| crystal | functional | remark | thermochemical threshold energy at 0 K [eV] |
|---|---|---|---|
| the gas-phase ion-pair formation e⁻ + SnF3Cl → SnF2Cl⁺ + F⁻ + e⁻ | r2SCAN-D4//ωB97X-D3(BJ) | not checked against measurements | 10.83 |
| dissociative attachment process e + TaCl2I → I + TaCl2⁻ in the gas phase | PBE0-D3(BJ)//ωB97X-D3(BJ) | not checked against measurements; a ground state's spin is unsure | 2.00 |